At the r²SCAN level, an In atom (bonded to 6 O at 2.13 to 2.24 Å) in amorphous InGaZnO4 generated with a cooling rate of 270 K/ps (defect-free, quenched sample 4) (remark: such values missed their lab check, which had only other elements; a learned potential made the glass) shows a ¹¹⁵In nuclear quadrupole coupling constant (C_Q) of -149 MHz and an EFG asymmetry parameter η of 0.41.